- Ce$_{2}$Cl$_{5}$N$_{2}$ (space group Cmmm), at 3 GPa: PBEsol volume per atom 23.7 A^3/atom
- C$_{6}$N$_{6}$O$_{3}$ (space group P2$_{1}$), +2.25% biaxial strain in the (001) plane: PBEsol+D3 (remark: doubtful: the cell may not be fully relaxed) m$_{e}$* 2.98 mₑ